1. Ba4Sn3O10 (space group I4/mmm), interstitial O: HSE06 (0/+1) defect level above the top of the valence band 0.80 eV, (0/+1) defect level below the bottom of the conduction band 2.33 eV, (−2/0) defect level above the top of the valence band 2.78 eV, (−2/0) defect level below the bottom of the conduction band 0.35 eV
2. orthorhombic H6 Mg2 Na2 Ni1 (space group Pnma, #62), Ni vacancy defect (v_Ni): HSE06 (0/+2) defect level above the top of the valence band 0.02 eV, (0/+2) defect level below the bottom of the conduction band 2.58 eV